Computed values

Formula & Symmetry & Case & Method & D(E) averaged from about 0.2 eV below to about 0.2 eV above E_F [states/eV per atom] & Mean magnitude of the group velocity on the Fermi surface [10⁵ m/s] & Spin polarisation near the Fermi level [%] & Maximum local spin moment [μB] \\
\hline
PdPtCo2 & Pmmm, #47 & +1.5% biaxial strain in the (001) plane & DFT-PBE & 1.129 & 3.194 & -67.89 & 1.890 \\